{"formula": "TaNbO5", "sg": "Pm", "xc": "DFT (PBEsol)", "remark": "without LO-TO splitting", "maximum zone-center phonon frequency (no LO-TO splitting) [cm-1]": 829}